DFT results

Ag4Sn (I4/m, No. 87), (110) surface, 4.6 Å film by GGA-PBEsol -> γ_surf 1.15 J m⁻²
MgPd2As, (001) slab, about 8 Å thick (on the ordered crystal's own axes) by GGA-PBEsol -> work function Φ 4.53 eV
B20 RuGe (P2_13, No. 198), Os substituting for Ru, 1 in 16 by GGA-PBEsol -> substitutional energy 0.74 eV
ordered Sn0.5Ge0.25Si0.25 (P6_3mc, No. 186), In substituting for Sn (next to 1 Ge and 3 Sn), 1 in 16 by r²SCAN+SOC (remark: doubtful) -> D(E) averaged from about 0.4 eV below to about 0.4 eV above EF 0.169 states/eV per atom